DFT results

[r2SCAN on r2SCAN+rVV10 geometries] bare Ta(110) surface, surface Ta atom (bonded to 10 Ta, and to N of the adsorbate; level with the adsorbate-free surface's top heavy atom; one of 2 alike) beside reacted NO (split into N (on Ta) and O (on Ta)), adsorbed at an areal density of 0.81/nm² (remark: other products may be lower): Bader charge of Ta (ground state) = 0.27 e, Bader charge of Ta (with the core hole, counting its charge) = -0.41 e
[r2SCAN on r2SCAN+rVV10 geometries] clean, distorted cubic TaN(100) surface, surface Ta atom (bonded to 4 N, and to O and C of the adsorbate; 0.5 Å below the adsorbate-free surface's top heavy atom; one of 2 alike) beside intact adsorbed CO2, adsorbed at an areal density of 0.65/nm² (remark: the thin slab distorts; the surface is metastable, as it has a lower form; a bond of the surface opens): Bader charge of Ta (ground state) = 1.85 e, Bader charge of Ta (with the core hole, counting its charge) = 1.34 e
[r2SCAN on r2SCAN+rVV10 geometries] pristine AlN (10-10) facet, Ta atom (in C8H24N4Ta; bonded to 4 N, and to N of the surface) of reacted Ta(NMe2)5 (split into C8H24N4Ta (on Al and N) and C2H6N (on Al)), adsorbed at an areal density of 0.59/nm² (remark: other products may be lower; less sure, as electrons probably drifted into a level that the hole pulls down): Bader charge of Ta (with the core hole, counting its charge) = 2.20 e, adsorbate's gain of Bader electrons with the core hole (which overstates the charge transfer) = 0.57
[r2SCAN meta-GGA] cubic RuTi (Pm-3m, No. 221), tantalum diffusion by exchange with a vacancy, substituting for Ti, as a complex with a vacant Ti site: Bader charge of Ta (at the transition state) = 1.18 e, magnetic moment of Ta (at the transition state) = 0 μB, relaxation volume (at the transition state) = 1.7 Å³, shortest Ta-Ru distance (at the transition state) = 2.41 Å
[r2SCAN on r2SCAN+rVV10 geometries] bare W(110) surface, Ta atom (bonded to 5 Cl, and to 3 W of the surface) of intact adsorbed TaCl5, adsorbed at an areal density of 0.88/nm² (remark: partly dissociated, with a bond stretched by over 18%; at best metastable, as a reacted form is lower): Bader charge of Ta (ground state) = 1.72 e, Bader charge of Ta (with the core hole, counting its charge) = 1.20 e, adsorbate's gain of Bader electrons with the core hole (which overstates the charge transfer) = 1.29
[r2SCAN meta-GGA] Ta interstitial in a-Ru50Ti50, starting positions at the largest voids, after relaxation, mean over sites (remark: a learned potential made the glass): Bader charge of Ta (at rest) = 0.56 e, Bader volume of Ta (at rest) = 16.4 Å³, magnetic moment of Ta (at rest) = 0 μB, distance from Ta to its nearest atom (at rest) = 2.52 Å
[r2SCAN meta-GGA] ordered Hf0.5Zr0.5O2 (Pc, No. 7), V_Zr–Ta_Hf, polar orthorhombic phase, Hf and Zr in alternate (001) planes, charge -1, atom: Ta with 7 O at 1.90 to 2.29 Å, part of the defect: Bader charge of Ta (ground state) = 2.91 e
[r2SCAN meta-GGA] IrSi (Pnma), Ta on Si's site: Bader charge of Ta = 1.74 e, magnetic moment of Ta = 0 μB, relaxation volume = 7.8 Å³, shortest Ta-Ir distance = 2.50 Å, shortest Ta-Si distance = 2.85 Å
[r2SCAN meta-GGA] amorphous Ta2O5 sandwiched between TiN(001) electrodes, Ta atom (bonded to 4 O at 1.72 to 1.94 Å; 3.0 Å into the amorphous Ta2O5 from the electrode's outer plane) in a stack (remark: one small model of the interface): Bader charge of Ta (ground state) = 2.81 e, gain of electrons on the atom with a core hole (in the bands within about 1 eV of the Fermi level) = 0.49
[r2SCAN meta-GGA] monoclinic ZrO2 (P21/c, No. 14), Ta_Zr–C_O, charge -1, on the O site with 4 Zr at 2.15 to 2.27 Å, atom: Ta with 1 C at 1.98 Å and 6 O at 2.01 to 2.27 Å, part of the defect: Bader charge of Ta (ground state) = 2.67 e
[r2SCAN meta-GGA] additional Ta atom in organosilicate glass (SiCOH) with a 25% fraction of CH2 bridging groups, charge q = +1, average of all cells (remark: the glass is a bond-switching model; an electronic state is unsure; a saddle is unconfirmed): Bader charge of Ta (at the transition state of migration) = 1.73 e, net spin moment (at the transition state of migration) = 0.7 μB, distance from Ta to its nearest atom (at the transition state of migration) = 1.79 Å, strain energy of the glass (at the transition state of migration) = 8.86 eV
[r2SCAN meta-GGA] RhAl (Pm-3m), Ta on Rh's site: Bader charge of Ta = -0.87 e, magnetic moment of Ta = 1.08 μB, relaxation volume = 7.5 Å³, shortest Ta-Al distance = 2.65 Å, shortest Ta-Rh distance = 3.00 Å
[r2SCAN meta-GGA] an extra Ta atom in organosilicate glass (SiCOH) with two methyl groups to three Si, charge 0, mean over cells (remark: the glass is a bond-switching model): Bader charge of Ta (at the start of migration) = 2.02 e, net spin moment (at the start of migration) = 1 μB, distance from Ta to its nearest atom (at the start of migration) = 1.78 Å, strain energy of the glass (at the start of migration) = 11.93 eV
[r2SCAN meta-GGA] orthorhombic MoN (Pnma, No. 62), added Ta atom, Mo-site kick-out, with the displaced Mo kept in the cell: Bader charge of Ta = 2.01 e, magnetic moment of Ta = 0 μB, relaxation volume = 25.1 Å³, shortest Ta-N distance = 2.13 Å, shortest Ta-Mo distance = 2.70 Å